Computed values

According to r2SCAN+rVV10//rev-vdW-DF2, BHF/Mo(111) (remark: the same calculation in rev-vdW-DF2 missed its lab check) has an energy of formation from BH$_3$(g), HF(g) and H$_2$(g) of -3.21 eV. According to rev-vdW-DF2, Rh(CH$_3$CH(CH$_2$)CH$_3$)(PF$_3$)$_2$ on the mixed Al/Rh termination of RhAl(110) (remark: this method missed its lab check) has an E$_{form}$ (ref. Rh(s), CH$_4$(g), HF(g), PH$_3$(g), H$_2$(g)) of -2.62 eV. According to rev-vdW-DF2, Ta(HBr)(NH) on N-terminated ε-TaN(10$\bar{1}$1) (remark: this method missed its lab check) has a formation energy relative to Ta(s), HBr(g), NH$_3$(g) and H$_2$(g) of -1.18 eV. According to rev-vdW-DF2, SiH2 adsorbed on Ni-terminated δ-Ni2Si(100) (axes b < a < c) (remark: this method missed its lab check) has a ΔE$_{form}$ (ref. SiH$_4$(g) and H$_2$(g)) of -1.23 eV.